SrHI in P4/nmm by G0W0@r²SCAN (with r²SCAN's spin-orbit coupling added) -> calculated spin-orbit-corrected G0W0 minimum direct gap 5.27 eV, calculated G0W0+SOC direct–fundamental gap difference 0.18 eV
BaPbF₆ in R3̄ by G0W0@r²SCAN (with r²SCAN's spin-orbit coupling added) -> calculated spin-orbit-corrected G0W0 minimum direct gap 7.04 eV, calculated G0W0+SOC direct–fundamental gap difference 0.09 eV
Cs₂Ba₂NH₃ in R3̄m by G0W0@r²SCAN (with r²SCAN's spin-orbit coupling added) -> calculated spin-orbit-corrected G0W0 minimum direct gap 2.07 eV, calculated G0W0+SOC direct–fundamental gap difference 0.00 eV
LiTlSe₂ in I4̄m2 by G0W0@r²SCAN (with r²SCAN's spin-orbit coupling added) -> calculated spin-orbit-corrected G0W0 minimum direct gap 1.24 eV, calculated G0W0+SOC direct–fundamental gap difference 0.06 eV
CaHgCl₄ in Pc by G0W0@r²SCAN (with r²SCAN's spin-orbit coupling added) -> calculated spin-orbit-corrected G0W0 minimum direct gap 4.18 eV, calculated G0W0+SOC direct–fundamental gap difference 0.00 eV
cubic BaF₂ by G0W0@r²SCAN (with r²SCAN's spin-orbit coupling added) -> calculated spin-orbit-corrected G0W0 minimum direct gap 10.59 eV, calculated G0W0+SOC direct–fundamental gap difference 0.10 eV
Li5VSi2O9 in P1 by G0W0@r²SCAN -> calculated spin-orbit-corrected G0W0 minimum direct gap 7.21 eV, calculated G0W0+SOC direct–fundamental gap difference 0.07 eV
CsI2F in P4/mmm by G0W0@r²SCAN (with r²SCAN's spin-orbit coupling added) -> calculated spin-orbit-corrected G0W0 minimum direct gap 3.09 eV, calculated G0W0+SOC direct–fundamental gap difference 0.00 eV
AgPbF₃ in R3c by G0W0@r²SCAN (with r²SCAN's spin-orbit coupling added) -> calculated spin-orbit-corrected G0W0 minimum direct gap 5.12 eV, calculated G0W0+SOC direct–fundamental gap difference 0.21 eV
ordered In₀.₅Ga₀.₅S in P6₃mc by G0W0@r²SCAN (with r²SCAN's spin-orbit coupling added) -> calculated spin-orbit-corrected G0W0 minimum direct gap 2.41 eV, calculated G0W0+SOC direct–fundamental gap difference 0.00 eV
Zn(IO3)2 in P21 by G0W0@r²SCAN (with r²SCAN's spin-orbit coupling added) -> calculated spin-orbit-corrected G0W0 minimum direct gap 5.44 eV, calculated G0W0+SOC direct–fundamental gap difference 0.04 eV
SrBiO2Cl in Cmcm by G0W0@r²SCAN (with r²SCAN's spin-orbit coupling added) -> calculated spin-orbit-corrected G0W0 minimum direct gap 4.97 eV, calculated G0W0+SOC direct–fundamental gap difference 0.05 eV
RbBr₃ in P2₁ by G0W0@r²SCAN (with r²SCAN's spin-orbit coupling added) -> calculated spin-orbit-corrected G0W0 minimum direct gap 4.52 eV, calculated G0W0+SOC direct–fundamental gap difference 0.12 eV
BaTeO₃ in R3m by G0W0@r²SCAN (with r²SCAN's spin-orbit coupling added) -> calculated spin-orbit-corrected G0W0 minimum direct gap 2.72 eV, calculated G0W0+SOC direct–fundamental gap difference 0.00 eV
NbVO5 in P4 by G0W0@r²SCAN (with r²SCAN's spin-orbit coupling added) -> calculated spin-orbit-corrected G0W0 minimum direct gap 3.54 eV, calculated G0W0+SOC direct–fundamental gap difference 0.00 eV
KSnSb in P6₃mc by G0W0@r²SCAN (with r²SCAN's spin-orbit coupling added) -> calculated spin-orbit-corrected G0W0 minimum direct gap 0.90 eV, calculated G0W0+SOC direct–fundamental gap difference 0.05 eV
K₂BaSiTe₄ in I4̄2m by G0W0@r²SCAN (with r²SCAN's spin-orbit coupling added) -> calculated spin-orbit-corrected G0W0 minimum direct gap 2.43 eV, calculated G0W0+SOC direct–fundamental gap difference 0.00 eV
CaHgO₂ in R3̄m by G0W0@r²SCAN (with r²SCAN's spin-orbit coupling added) -> calculated spin-orbit-corrected G0W0 minimum direct gap 4.72 eV, calculated G0W0+SOC direct–fundamental gap difference 0.47 eV
Li₂La₂AsI₅ in Cmmm by G0W0@r²SCAN (with r²SCAN's spin-orbit coupling added) -> calculated spin-orbit-corrected G0W0 minimum direct gap 0.69 eV, calculated G0W0+SOC direct–fundamental gap difference 0.05 eV
SrGa₂AsH₂ in Cm by G0W0@r²SCAN (with r²SCAN's spin-orbit coupling added) -> calculated spin-orbit-corrected G0W0 minimum direct gap 1.59 eV, calculated G0W0+SOC direct–fundamental gap difference 0.00 eV
CaGaCl₃ in R3c by G0W0@r²SCAN (with r²SCAN's spin-orbit coupling added) -> calculated spin-orbit-corrected G0W0 minimum direct gap 6.64 eV, calculated G0W0+SOC direct–fundamental gap difference 0.12 eV
AsSeI in P2₁/c by G0W0@r²SCAN (with r²SCAN's spin-orbit coupling added) -> calculated spin-orbit-corrected G0W0 minimum direct gap 2.24 eV, calculated G0W0+SOC direct–fundamental gap difference 0.05 eV
NaHF₂ in R3̄m by G0W0@r²SCAN -> calculated spin-orbit-corrected G0W0 minimum direct gap 12.73 eV, calculated G0W0+SOC direct–fundamental gap difference 0.00 eV
RbBiS2 in C2/c by G0W0@r²SCAN (with r²SCAN's spin-orbit coupling added) -> calculated spin-orbit-corrected G0W0 minimum direct gap 2.55 eV, calculated G0W0+SOC direct–fundamental gap difference 0.00 eV